Calculated properties

HSE06@PBE gives cubic sodium sulfide a computed VBM–CBM gap of 3.5 eV.

DFT (PBEsol) predicts that Sn3SiO8 [Immm] has a computed VBM–CBM gap of 1.4 eV.